Calculated properties

the gas-phase protolysis ScBr3 + N2H4 → Sc(NH2NH)Br2 + HBr
functional: ωB97X-D3(BJ)
H-Br distance (new bond, second product): 1.42 Å
Mayer's bond order for the new hydrogen-bromine bond in the second-listed product: 0.99

transition state for conversion of ScBr3 and HCOOH into Sc(HCOO)Br2 and HBr by homogeneous vapor-phase protonolysis, on the singlet potential energy surface
functional: ωB97X-D3(BJ)
incipient H–Br bond distance: 1.50 Å
MBO(H···Br) for the bond being formed: 0.79

MoO2Br2 + SiHCl3 → MoO2(SiCl3)Br + HBr (silylation, gas phase)
functional: ωB97X-D3(BJ)
H-Br distance (new bond, second product): 1.42 Å
Mayer's bond order for the new hydrogen-bromine bond in the second-listed product: 0.99